First-principles data

When adsorbed RuCl₂(CO)₃ on the mixed Ru/Si-terminated (110) surface of CsCl-type RuSi with a precoverage of 10.3 H atoms per nm² (surface cell area 0.97 nm²) is calculated with rev-vdW-DF2, the Ru-Cl bond length within the adsorbate is 2.50 Å.